First-principles data

At the PET-OMat-S (machine-learned potential) level, Zn$_{2}$PdCo (P4/mmm) shows a formation enthalpy of -0.26 eV per atom.
At the BLYP level, In$_{5}$Y$_{4}$Se$_{3}$ (C2/m) (remark: doubtful: it includes the strain energy of another functional's geometry) shows a formation enthalpy of -0.85 eV per atom.
At the r2SCAN level, Cu$_{4}$C$_{4}$N$_{4}$SeS$_{3}$ (Cm) shows a formation enthalpy of 0.12 eV per atom.
At the rMS-RPBEl level, Sc8Te3Se (Amm2) (remark: doubtful: it includes the strain energy of another functional's geometry) shows a formation enthalpy of -0.80 eV per atom.
At the r²SCAN+D4 level, Ga$_{6}$PAs$_{5}$ (C2) (remark: doubtful: it includes the strain energy of another functional's geometry) shows a formation enthalpy of -0.45 eV per atom.
At the PBEsol level, GaInSe$_{2}$ (Pmn2$_{1}$) shows a formation enthalpy of -0.47 eV per atom.
According to OFR2, Sn$_{3}$InAl$_{2}$Ir$_{4}$ (Pm) (remark: doubtful: it includes the strain energy of another functional's geometry) has a formation enthalpy of -0.39 eV per atom.
According to BEEF-vdW, NiPdLaSb$_{2}$ (P4/nmm) (remark: doubtful: it includes the strain energy of another functional's geometry) has a formation enthalpy of -0.79 eV per atom.